Simulation summary

We ran DFT (LDA) on a 2D slab of MoWS4 (+2.25% biaxial strain in its plane) and found that its electron affinity is 4.5 eV. We ran PW91 on a 2D slab of GaSe (gallium selenide) (-0.5% uniaxial strain along a shortest lattice vector) and found that its electron affinity is 4.0 eV. When a sheet of GeSb2STe3 (+3% uniaxial strain in its plane, at right angles to a shortest lattice vector) is calculated with HSE03 (remark: doubtful), the electron affinity is 4.9 eV. When a 2D slab of Pt2SSe3 is calculated with r2SCAN+rVV10 (remark: doubtful), the electron affinity is 4.3 eV. We ran DFT (r2SCAN) on a sheet of PtSSe and found that its electron affinity is 4.5 eV. When a sheet of AgBiCl4 (+4% uniaxial strain along a shortest lattice vector) is calculated with HSE06@PBE, the electron affinity is 4.6 eV. When a 2D slab of Ge2SeTe (+1.5% biaxial strain in its plane) is calculated with rev-vdW-DF2, the electron affinity is 3.9 eV. When a 2D slab of Zr2S2SeTe is calculated with DFT-PBE, the electron affinity is 5.4 eV. When a 2D slab of PtS2 (platinum disulfide) (+4% biaxial strain in its plane) is calculated with DFT-PBE, the electron affinity is 4.8 eV. We ran PBEsol+D3 on a 2D slab of In2SeS (+4% uniaxial strain in its plane, at right angles to a shortest lattice vector) and found that its electron affinity is 4.5 eV. When a 2D slab of MnI2 (manganese iodide) (on the lattice of CrI2) is calculated with DFT-PBE, the electron affinity is 4.4 eV. We ran DFT (LDA) on a 2D slab of ZrSe2 (zirconium diselenide) and found that its electron affinity is 5.4 eV.